Formula & System & Method & Electron affinity χ [eV] \\
\hline
WS2 & isolated sheet, uniaxially strained in-plane by +1.6%, normal to a shortest lattice vector & DFT (PBEsol) & 3.91 \\